DFT results

ReSSe (P63mc), at 4 GPa
functional: DFT (r2SCAN)
remark: doubtful: the k-mesh, or the interpolation on it, may be too coarse
density of states within about 0.2 eV of the Fermi energy: 0.661 states/eV per atom

ordered VS1.5Se0.5, nanosheet
functional: WC
density of states within about 0.2 eV of the Fermi energy: 0.429 states/eV per atom
degree of spin polarisation around E_F: -34.66 %
maximum local spin moment: 0.804 μ_B

CdCo3O4 (P3m1)
functional: revPBE
remark: doubtful
density of states within about 0.2 eV of the Fermi energy: 0.380 states/eV per atom
degree of spin polarisation around E_F: -83.12 %

WMoSi4 (C2/m), +3% shear strain between [001] and [010]
functional: DFT-PBE
density of states within about 0.2 eV of the Fermi energy: 0.089 states/eV per atom
energy relative to the unstrained structure: 7.633 meV per atom
shear stress component: 5.879 GPa